{"formula": "gas-phase dissociative electron attachment e⁻ + SnH(OMe)3 → Sn(OMe)3⁻ + H", "xc": "CCSD(T)//ωB97X-D3(BJ)", "remark": "not checked against measurements", "thermochemical threshold Eth(0 K) [eV]": -0.09}
{"formula": "the gas-phase insertion MoOCl3 + SiF2 → MoO(SiClF2)Cl2", "xc": "CCSD(T)//ωB97X-D3(BJ)", "remark": "the same calculation in ωB97M-V missed its lab check on activation energies; its basis overbinds saddles with such heavy atoms, so the barrier is probably too low", "H(TS) − H(separated reactants) at 298 K, doublet path, step 2 of 2 [kJ/mol]": -112.8}
{"formula": "SiH3(NMe2) adsorbed on bare Ge(111), with adatoms and rest atoms (2×2)", "case": "coverage 0.60 × 10¹⁴ cm⁻², molecular state", "xc": "r2SCAN+rVV10", "remark": "this method missed its lab check", "E_ads (negative for stable adsorption) [eV]": -0.70}
{"formula": "m-hafnium oxide", "case": "Zr_Hf–Vac_O complex, charge +1, spin 1/2, on the O site with 3 Hf at a mean 2.08 Å, about C1 symmetry, nucleus: Hf with 7 O at 2.05 to 2.25 Å, 3.4 Å from the atom with the most spin", "xc": "DD-PBE0 on HSE06 geometries", "integrated spin magnetization in the atom's Voronoi volume [electrons]": 0.004}
{"formula": "Ru monomer on Ta(110) with a quarter of the first-layer atoms replaced by Mg", "xc": "transition-state theory on PBEsol", "remark": "not checked against measurements; the search for paths was incomplete; the adatom is metastable, as it's lower once it enters or rearranges the surface; a saddle lies slightly off the traced path; the added element's arrangement is assumed; the prefactor is assumed, and may be tenfold off", "rate per path of the adatom exchange mechanism with a surface-layer atom at 25 °C [s⁻¹]": 0.00016, "rate per path of the adatom exchange mechanism with a surface-layer atom at 100 °C [s⁻¹]": 0.42, "rate per path of the adatom exchange mechanism with a surface-layer atom at 250 °C [s⁻¹]": 3800, "rate per path of the adatom exchange mechanism with a surface-layer atom at 400 °C [s⁻¹]": 620000}
{"formula": "amorphous InGaZnO4 quenched at 3 K/ps", "case": "In atom (neighbours O at 2.09, 2.12, 2.14, 2.19, 2.21 and 2.47 Å; nearest metal Zn at 2.80 Å), quenched, defect-free, sample ID 6", "xc": "DFT-r2SCAN", "remark": "not checked against measurements; a learned potential made the glass", "initial-state In 1s binding energy relative to the average for indium in the defect-free film [eV]": -0.28}
{"formula": "rutile GeO2", "sg": "P42/mnm", "case": "vanadium (V, which isn't a vacancy) on Ge's site, net spin 0 μB at charge +1 and 1 μB at charge 0", "xc": "HISS", "ΔQ (+1/0) [amu^½ Å]": 2.34, "max. atomic displacement, +1/0 [Å]": 0.13}
{"formula": "dissociation of adsorbed CpH into adsorbed Cp and H on Al/Ru-terminated RuAl(110)", "xc": "harmonic transition-state theory on RPBE//rev-vdW-DF2", "log10 k_fwd (s⁻¹) at 200 °C": 7.8, "log10 k_fwd (s⁻¹) at 300 °C": 8.7, "log10 k_fwd (s⁻¹) at 400 °C": 9.4, "log10 kb (s⁻¹ per site, unit coverages) at 300 °C": 5.4, "log10 of the reactive sticking coefficient at 300 °C": -2.4}